Computed values

We ran HSE on Al2Si2O7 (C2/c) and found that its calculated least direct gap is 7.19 eV.